Computed values

We ran r2SCAN with HSE06's shift on a-Al–Sc–O (33.2 at.% Al, 6.8 at.% Sc and 60 at.% O) (remark: a learned potential made the glass) and found that its calculated Tauc gap is 5.97 eV and its refractive index at 633 nm is 1.750.

When amorphous Zr53La34Si13 oxide is calculated with r2SCAN with HSE06's shift (remark: a learned potential made the glass), the calculated Tauc gap is 5.31 eV and the refractive index at 633 nm is 2.054.

When a-Si–B–O (24.6 at.% Si, 10.5 at.% B and 64.9 at.% O) is calculated with r2SCAN with HSE06's shift (remark: a learned potential made the glass), the calculated Tauc gap is 8.36 eV and the refractive index at 633 nm is 1.463.

When a-Ta–Pb–Hf–O (17 at.% Ta, 10.5 at.% Pb, 6.5 at.% Hf and 66 at.% O) is calculated with r2SCAN with HSE06's shift (remark: a learned potential made the glass), the calculated Tauc gap is 4.14 eV and the refractive index at 633 nm is 2.142.

We ran r2SCAN with HSE06's shift on amorphous Ta61Hf21Si18 oxide (remark: a learned potential made the glass) and found that its calculated Tauc gap is 4.84 eV and its refractive index at 633 nm is 1.990.

We ran r2SCAN with HSE06's shift on amorphous Hf45Al29La26 oxide (remark: a learned potential made the glass) and found that its calculated Tauc gap is 5.63 eV and its refractive index at 633 nm is 1.977.

We ran r2SCAN with HSE06's shift on amorphous Hf55Al45 oxynitride with 28% N (remark: a learned potential made the glass) and found that its calculated Tauc gap is 4.18 eV and its refractive index at 633 nm is 2.134.

We ran r2SCAN with HSE06's shift on a-Si–Zr–O–N (30 at.% Si, 6.6 at.% Zr, 43.7 at.% O and 19.7 at.% N) (remark: a learned potential made the glass) and found that its calculated Tauc gap is 4.00 eV and its refractive index at 633 nm is 1.801.

We ran r2SCAN with HSE06's shift on a-Al–P–O (29.6 at.% Al, 7.4 at.% P and 63 at.% O) (remark: a learned potential made the glass) and found that its calculated Tauc gap is 6.23 eV and its refractive index at 633 nm is 1.601.

We ran r2SCAN with HSE06's shift on a-Al–Si–O (24.3 at.% Al, 13.1 at.% Si and 62.6 at.% O) (remark: a learned potential made the glass) and found that its calculated Tauc gap is 5.98 eV and its refractive index at 633 nm is 1.612.

When a-InSbTeSe (atomic ratio In:Sb:Te:Se = 10:48:27:15) is calculated with r2SCAN with HSE06's shift (remark: a learned potential made the glass; this method failed a lab check: Tauc gap, between like materials), the calculated Tauc gap is 0.474 eV.

We ran r2SCAN with HSE06's shift on a-Ge–Ba–Si–O (14.8 at.% Ge, 14.1 at.% Ba, 9.1 at.% Si and 62 at.% O) (remark: a learned potential made the glass) and found that its calculated Tauc gap is 5.01 eV and its refractive index at 633 nm is 1.716.

When a-Hf–La–O–N (31.8 at.% Hf, 3.1 at.% La, 58.6 at.% O and 6.5 at.% N) is calculated with r2SCAN with HSE06's shift (remark: a learned potential made the glass), the calculated Tauc gap is 4.27 eV and the refractive index at 633 nm is 2.159.

When a-Al–P–Si–B–O (11.2 at.% Al, 8.1 at.% P, 8.1 at.% Si, 7.7 at.% B and 64.9 at.% O) is calculated with r2SCAN with HSE06's shift (remark: a learned potential made the glass), the calculated Tauc gap is 7.19 eV and the refractive index at 633 nm is 1.506.

When amorphous Ge44As8Se24Te24 is calculated with r2SCAN with HSE06's shift (remark: a learned potential made the glass; this method failed a lab check: Tauc gap, between like materials), the calculated Tauc gap is 0.603 eV.

When a-La–Ti–Ta–O (13.6 at.% La, 10.9 at.% Ti, 9.5 at.% Ta and 66 at.% O) is calculated with r2SCAN with HSE06's shift (remark: a learned potential made the glass), the calculated Tauc gap is 4.49 eV and the refractive index at 633 nm is 2.126.

We ran r2SCAN with HSE06's shift on a-Al–Zr–Hf–O–N (24 at.% Al, 9.3 at.% Zr, 8.9 at.% Hf, 28.9 at.% O and 28.9 at.% N) (remark: a learned potential made the glass) and found that its calculated Tauc gap is 3.58 eV and its refractive index at 633 nm is 2.245.

We ran r2SCAN with HSE06's shift on a-SiTe (atomic ratio Si:Te = 16:84) (remark: a learned potential made the glass; this method failed a lab check: Tauc gap, between like materials) and found that its calculated Tauc gap is 0.663 eV.

We ran r2SCAN with HSE06's shift on a-Hf–Y–O (25.5 at.% Hf, 9.4 at.% Y and 65.1 at.% O) (remark: a learned potential made the glass) and found that its calculated Tauc gap is 5.54 eV and its refractive index at 633 nm is 2.057.

We ran r2SCAN with HSE06's shift on a-Hf–Al–O–N (27.1 at.% Hf, 8.1 at.% Al, 61.5 at.% O and 3.2 at.% N) (remark: a learned potential made the glass) and found that its calculated Tauc gap is 4.93 eV and its refractive index at 633 nm is 2.064.

When amorphous Hf40Zr36Y24 oxide is calculated with r2SCAN with HSE06's shift (remark: a learned potential made the glass), the calculated Tauc gap is 5.29 eV and the refractive index at 633 nm is 2.111.

When a-Al–Ba–Ti–O (22.8 at.% Al, 8.8 at.% Ba, 8.4 at.% Ti and 59.9 at.% O) is calculated with r2SCAN with HSE06's shift (remark: a learned potential made the glass), the calculated Tauc gap is 4.90 eV and the refractive index at 633 nm is 1.801.

We ran r2SCAN with HSE06's shift on a-Ta–Zr–Hf–Si–O (9.2 at.% Ta, 7.9 at.% Zr, 7.3 at.% Hf, 7.3 at.% Si and 68.2 at.% O) (remark: a learned potential made the glass) and found that its calculated Tauc gap is 4.94 eV and its refractive index at 633 nm is 1.969.

We ran r2SCAN with HSE06's shift on a-Al–B–O–N (23.8 at.% Al, 19.4 at.% B, 40.9 at.% O and 15.9 at.% N) (remark: a learned potential made the glass) and found that its calculated Tauc gap is 5.18 eV and its refractive index at 633 nm is 1.747.

We ran r2SCAN with HSE06's shift on a-Ti–Ta–O (24.7 at.% Ti, 7.4 at.% Ta and 67.9 at.% O) (remark: a learned potential made the glass) and found that its calculated Tauc gap is 4.09 eV and its refractive index at 633 nm is 2.373.

We ran r2SCAN with HSE06's shift on a-GaGeTeS (atomic ratio Ga:Ge:Te:S = 18:9:66:7) (remark: a learned potential made the glass; this method failed a lab check: Tauc gap, between like materials) and found that its calculated Tauc gap is 0.760 eV.

We ran r2SCAN with HSE06's shift on a-Al–Si–O–N (25.9 at.% Al, 13.4 at.% Si, 51 at.% O and 9.7 at.% N) (remark: a learned potential made the glass) and found that its calculated Tauc gap is 5.46 eV and its refractive index at 633 nm is 1.694.

We ran r2SCAN with HSE06's shift on a-Hf–Si–La–Ti–O (17.7 at.% Hf, 9.6 at.% Si, 4.8 at.% La, 2 at.% Ti and 65.9 at.% O) (remark: a learned potential made the glass) and found that its calculated Tauc gap is 4.79 eV and its refractive index at 633 nm is 1.937.

We ran r2SCAN with HSE06's shift on a-Al–Si–Nb–O (17.4 at.% Al, 9.1 at.% Si, 8.4 at.% Nb and 65.2 at.% O) (remark: a learned potential made the glass) and found that its calculated Tauc gap is 4.75 eV and its refractive index at 633 nm is 1.759.

When a-Hf–Zr–Ti–O (18.3 at.% Hf, 8.7 at.% Zr, 6.3 at.% Ti and 66.7 at.% O) is calculated with r2SCAN with HSE06's shift (remark: a learned potential made the glass), the calculated Tauc gap is 4.43 eV and the refractive index at 633 nm is 2.182.

We ran r2SCAN with HSE06's shift on a-GeSbS (atomic ratio Ge:Sb:S = 19:49:32) (remark: a learned potential made the glass; this method failed a lab check: Tauc gap, between like materials) and found that its calculated Tauc gap is 0.370 eV.

We ran r2SCAN with HSE06's shift on a-Zr–Hf–Al–Si–O–N (24.8 at.% Zr, 6.2 at.% Hf, 4.6 at.% Al, 3.1 at.% Si, 33.7 at.% O and 27.6 at.% N) (remark: a learned potential made the glass) and found that its calculated Tauc gap is 3.24 eV and its refractive index at 633 nm is 2.442.